Computed values

With hybrid DFT (HSE06), we obtain for a nitrogen–vacancy defect pair (N$_\text{C}$–V$_\text{Si}$) in 4H-SiC (4H polytype, charge -2, spin 1/2, on the hexagonal site of C and the quasi-cubic site of Si, about C1 symmetry, nucleus: C with 4 Si at 1.87 to 1.90 Å, 2.91 Å from the atom with the most spin) an isotropic ¹³C hyperfine coupling constant of 17.4 MHz, an axial component b of the carbon-13 hyperfine tensor (A∥ = a + 2b) of 4.21 MHz, a Voronoi atomic spin population ρ of 0.038 electrons, a s-projected spin magnetization within the atom's PAW sphere of 0.003 electrons and an integrated p spin density inside the atomic PAW sphere of 0.021 electrons.